formula & symmetry & case & theory & result \\
\hline
calcium magnesium dioxide & Pmmn & +2.4% (001) biaxial strain & r²SCAN & calculated minimum direct band gap 4.766 eV \\
wurtzite-stannite Cu2CdSiSe4 & - & uniaxial strain ∥ [100]: +1% & HSE & lowest zone-center optical phonon frequency (negative if imaginary) 43.17 1/cm \\